formula  symmetry  case  theory  remark  calculated bandgap [eV]
Ba4Zn2PNAs2  Pm  -1% biaxial strain in the (001) plane  r2SCAN50  doubtful: the step to a band edge, which was taken from another method's bands, may not hold here  3.2